DFT results

rhombohedral YOF, $\mathrm{P_{F}}$ defect by HSE06 => displacement of the P atom from the lattice site (charge +4) 2.10 Å